Task: estimate the DFT-r2SCAN result for Sb substituting for Si at the Σ9 (221)[1-10] symmetric tilt grain boundary in fluorite CoSi2 (substituting for Si 3.6 Å from the boundary plane, one solute atom per 1.27 nm²) (remark: not checked against measurements).
Answer: segregation energy E_seg (zero: solute substituting in bulk CoSi2, negative: bound) 0.23 eV